formula & space group & case & theory & remark & result \\
\hline
Ni₃MnTeSe₃ & R3m, no. 160 & - & optB86b-vdW & - & N(E) within ~0.4 eV of E_F 0.662 states/eV per atom \\
BiRh₆Mg₅ & C2/m, no. 12 & neutral Mg_Rh (8-fold site), 36 atoms per supercell & DFT (LDA) & - & N(E) within ~0.4 eV of E_F 0.305 states/eV per atom \\
Zn₃RhLa₂ & Pmm2, no. 25 & - & OFR2 & - & N(E) within ~0.4 eV of E_F 0.753 states/eV per atom \\
HfTi4NbN6 & P3m1 & neutral Hf-on-Ti antisite (site 1 of 4), 48-atom cell & hybrid DFT (HSE06) & - & N(E) within ~0.4 eV of E_F 0.330 states/eV per atom \\
BiZr₆Sb & Pm3̄, no. 200 & - & hybrid DFT (HSE06) & doubtful: the cell's symmetry or starting geometry may have kept it from a lower structure & N(E) within ~0.4 eV of E_F 1.071 states/eV per atom \\
RuCoSrGe₂ & I4̄m2, no. 119 & Ir_Co, 1-in-5 replacement & DFT (LDA) & - & N(E) within ~0.4 eV of E_F 0.506 states/eV per atom \\
In₃Se₄ & R3̄m, no. 166 & Ta_In (6-fold site), with 16.7% tantalum & r2SCAN+D3(BJ) & - & N(E) within ~0.4 eV of E_F 0.409 states/eV per atom \\
ZrHfSbAs & P3̄m1, no. 164 & Si_As (next to 6 Zr), 1-in-8 replacement & TASK & - & N(E) within ~0.4 eV of E_F 0.301 states/eV per atom \\
TiAl3-type Pd3In & I4/mmm & Bi substituting for Pd (site 2 of 2), 1 in 24 & optPBE-vdW & - & N(E) within ~0.4 eV of E_F 0.459 states/eV per atom \\
Cu₄AgCo & P4mm, no. 99 & neutral Ag_Co, 54 atoms per supercell & OFR2 & - & N(E) within ~0.4 eV of E_F 0.500 states/eV per atom; spin polarisation of the electronic states near the Fermi level -38.66 %; total magnetic moment per cell 12.51 μ_B; maximum spin magnetic moment on a single atom 1.666 μ_B \\
AlIn₃Ag₄Sr₂ & P4̄m2, no. 115 & - & DFT (r2SCAN) & - & N(E) within ~0.4 eV of E_F 0.474 states/eV per atom \\
Al₆Ni₃PtCo₂ & P2/m, no. 10 & - & AM05 & - & N(E) within ~0.4 eV of E_F 0.528 states/eV per atom; spin polarisation of the electronic states near the Fermi level -0.03 %; maximum spin magnetic moment on a single atom 0.354 μ_B \\
BaSrPtZn & R3m & neutral Ba-on-Sr antisite, 28-atom cell & DFT (r2SCAN) & - & N(E) within ~0.4 eV of E_F 0.712 states/eV per atom \\
Sn₂In₃CoCa₃ & P6̄2m, no. 189 & Cd_Sn, 1-in-6 replacement & DFT (r2SCAN) & - & N(E) within ~0.4 eV of E_F 0.546 states/eV per atom \\
B1 scandium monoselenide & - & C_Se, 1-in-16 replacement & DFT (r2SCAN) & - & N(E) within ~0.4 eV of E_F 0.590 states/eV per atom \\
NiMgSi & Pnma, no. 62 & Cu_Ni, 1-in-8 replacement & DFT (PBEsol) & - & N(E) within ~0.4 eV of E_F 0.366 states/eV per atom \\
rocksalt hafnium monocarbide & - & Pd_Hf, with 12.5% palladium & HSEsol & - & N(E) within ~0.4 eV of E_F 0.082 states/eV per atom \\
Bi₂AuAs & R3m, no. 160 & Sn_Bi (site 1 of 2), with 12.5% tin & DFT (LDA) & - & N(E) within ~0.4 eV of E_F 0.468 states/eV per atom \\
L12-ordered Pt₃Cr & - & Ta_Cr, 1-in-8 replacement & DFT (r2SCAN) & - & N(E) within ~0.4 eV of E_F 0.986 states/eV per atom; spin polarisation of the electronic states near the Fermi level 47.62 %; maximum spin magnetic moment on a single atom 3.291 μ_B \\
Sn₂Rh & I4/mcm, no. 140 & - & hybrid DFT (HSE06) & - & N(E) within ~0.4 eV of E_F 0.319 states/eV per atom \\
CoTlF₆ & R3̄, no. 148 & Ge_Tl, 1-in-4 replacement & r2SCAN+rVV10 & doubtful: the run may have ended in a false, metastable or unconverged electronic or spin state & N(E) within ~0.4 eV of E_F 0.217 states/eV per atom; spin polarisation of the electronic states near the Fermi level -99.97 %; maximum spin magnetic moment on a single atom 3.085 μ_B \\
In₉Y₂Mg & P4/mmm, no. 123 & neutral V_Y, 24 atoms per supercell & HSE12s & - & N(E) within ~0.4 eV of E_F 0.409 states/eV per atom \\
Hf5S8 & R-3m & N substituting for S (3-fold site), 1 in 16 & DFT (r2SCAN) & - & N(E) within ~0.4 eV of E_F 0.278 states/eV per atom \\
Ni3AgCu2Sn2 & P-4m2 & Au substituting for Ag, 1 in 4 & SCAN+rVV10 & - & N(E) within ~0.4 eV of E_F 0.503 states/eV per atom \\